compound  space group  case  functional  remark  energy difference E − E(ferromagnetic start) [meV per Fe atom]
FeNbGe2  Pmmn  spins up-up-down-down  GGA-PBEsol  doubtful  116.2
FeRhPd2  P4/mmm  spins 120° spiral  LDA  doubtful  34.99